Simulation summary

When Mg substituting for Cu (next to 4 Al and 4 Cu) in beta1-Cu3Al (Fm-3m) (1 in 24) is calculated with PBEsol, the substitution energy is 0.71 eV.

When AlKRbF5 (Pmmm, No. 47) is calculated with r2SCAN, the lattice constant a is 3.719 Å, the lattice constant b is 5.878 Å and the lattice constant c is 6.225 Å.

We ran r2SCAN on the (100) surface of HgSnS2 (P-1, No. 2) (t_film = 11.2 Å) and found that its work function is 5.20 eV.

We ran r2SCAN+SOC on substitutional antimony on the platinum site in Pt2Nb (Immm, No. 71) (on 1 of 18 sublattice sites) (remark: doubtful: it includes the strain energy of another functional's geometry) and found that its substitution energy is 1.39 eV.

We ran r2SCAN on the (001) surface of TaAlB (Cmcm) (7.7 Å film) and found that its mean distance to the nearest neighbour is 2.201 Å, its distance between the film's outermost nuclei is 6.304 Å and its shortest distance between two atoms is 1.748 Å.

We ran BLYP on CoAg2ScF7 (Imma, No. 74) (remark: not the ground state) and found that its largest spin moment on one atom is 2.632 μB.

When ZnAuY2 (P4/mmm, No. 123) is calculated with HSE06, the density of states within about 0.4 eV of the Fermi level is 0.499 states/eV per atom.

When the (100) surface of BiNb5 (Cmmm, No. 65) (t_film = 4.6 Å) is calculated with r2SCAN, the work function is 4.27 eV.

We ran PBEsol on the (11-20) surface of In2Ga2AsSb3 (P3m1) (8.8 Å film) and found that its electron affinity is 3.89 eV.

We ran HSE06 on InGaAl4P2As4 (C2/m) (remark: doubtful: it includes the strain energy of another functional's geometry) and found that its formation energy is -0.20 eV/atom.

When VMnInF6 (P312, No. 149) is calculated with r2SCAN, the volume is 16.6 Å³/atom.

When substitutional tin on the gallium site (4-fold site) in Al4Ga2N3P3 (P3m1, No. 156) (on 1 of 8 sublattice sites) is calculated with WC, the calculated gap between filled and empty levels is 0.000 eV.

We ran SOGGA on the (010) surface of Ni5Mg (Cmmm, No. 65) (t_film = 10.7 Å) and found that its work function is 4.83 eV.

We ran LDA on the (11-20) surface of ordered In0.2Ga0.8As0.4Sb0.6 (R3m, No. 160) (t_film = 4.3 Å) and found that its ionization potential is 5.11 eV.

We ran PBEsol on the (11-20) surface of La3GeS2 (P-3m1, No. 164) (t_film = 4.2 Å) and found that its surface energy is 1.04 J/m2.

We ran r2SCAN on the (010) surface of Rh3Ir2 (P2_1/m, No. 11) (t_film = 3.8 Å) and found that its surface energy is 2.85 J/m2.